DFT results

AgInSn (F-43m), (110) surface, 4.7 Å film
functional: r2SCAN
surface energy σ: 0.56 J m-2

Mg$_{2}$RhSi (P6$_{3}$/mmc), (10$\bar{1}$0) surface, slab thickness = 10.8 Å
functional: r2SCAN+rVV10
work function φ: 3.74 eV

La2Pd3NiGa2 (P3m1), neutral Pd interstitial, 32-atom cell, from the pure elements
functional: r2SCAN
remark: doubtful: a label or description may not fit the structure that was computed
formation energy E$_{f}$: -0.36 eV

PtGe$_{2}$ (platinum digermanide) (P$\bar{1}$)
functional: HSE06
average DOS within approximately ±0.4 eV of the Fermi level: 0.344 states/eV per atom

Pb$_{4}$SeTe$_{3}$ (C2/m), neutral vacancy on the lead sublattice (site 2 of 5), simulation box of 48 atoms
functional: r2SCAN
mean radial displacement of the defect's first coordination shell (positive outward): -0.004 Å
largest displacement of a host atom: 0.164 Å

PdAu, (100) slab, approximately 9 Å in thickness, {0001}-oriented in the parent hexagonal frame, mercury in place of the outermost gold
functional: TM
theoretical bandgap: 0.00 eV

Pt$_{5}$Se$_{7}$Te$_{3}$ (Cm), atomically thin sheet, 1-layer-thick film
functional: r2SCAN
remark: doubtful: it includes the strain energy of another functional's geometry
E$_{form}$: -0.41 eV per atom

At (Cmce), sheet, 4 layers
functional: HSE06+D3
nearest-neighbor distance averaged over all atoms: 2.934 Å
thickness between the outermost atoms: 12.20 Å
average spacing between neighboring layers: 4.066 Å

ZnLiNaSe2 (C2/m, monoclinic)
functional: HISS
theoretical bandgap: 3.20 eV

In$_{3}$Al$_{2}$AsSb$_{4}$ (C2)
functional: PET-OMAD-S+D3(BJ) (machine-learned potential)
Debye temperature Θ$_{D}$ from the average sound velocity: 221.5 K

TaCu$_{5}$ (P4/mmm), (101) surface, slab thickness = 10.5 Å
functional: HSE06
theoretical bandgap: 0.00 eV

CsKSiH$_{6}$ (F$\bar{4}$3m), (110) surface, slab thickness = 11.4 Å
functional: SCAN
electron affinity: 1.81 eV

Ba$_{2}$VN$_{3}$ (Cmce), germanium-on-nitrogen substitution (site 2 of 3), 1 in every 12 substituted
functional: PBEsol
remark: doubtful
ΔE$_{sub}$: 3.14 eV

La3Rh9P2 (P-3m1), neutral La vacancy (site 2 of 2), 28-atom cell
functional: r2SCAN
average DOS within approximately ±0.4 eV of the Fermi level: 0.769 states/eV per atom

Heusler ScPd$_{2}$Sn, (110) surface, slab thickness = 6.9 Å
functional: PET-OMat-S (machine-learned potential)
surface energy σ: 1.06 J m-2

KNaCu$_{2}$Te$_{2}$ (P$\bar{3}$m1), bismuth-on-tellurium substitution, 1 in every 8 substituted
functional: LDA
remark: doubtful
theoretical largest E$_{g}$ near the Fermi energy: 0.256 eV